First-principles data

trigonal Ta2Al2C (P-3m1) by r²SCAN => V/N 14.9 A^3/atom
cubic Ti2MoIr (Fm-3m), (110) surface plane by r²SCAN => surface energy σ 2.64 J/m2
monoclinic CuAuTe4 (P2/c), (010) surface plane by r2SCAN+rVV10 => electron work function 4.66 eV
orthorhombic Li5FePd6 (Immm) by r²SCAN => V/N 13.1 A^3/atom